MnHfO3 (No. 185) by r²SCAN+U → magnetisation with spins free to turn 0.00 T, lead of the lowest order, collinear or not, over parallel spins 76 meV per magnetic atom
Mg4MnBi2Te2 (No. 156) by r²SCAN+rVV10 → magnetisation with spins free to turn 0.00 T, net moment per magnetic atom with spins free to turn 0.00 μB